Pb5GeSe3S3 (P4/mmm); r²SCAN; elastic-constant Debye temperature T$_D$ 221.0 K
PbNb$_6$O$_{16}$ (lead niobium oxide) (Amm2, orthorhombic); r2SCANh; calculated VBM–CBM gap 2.87 eV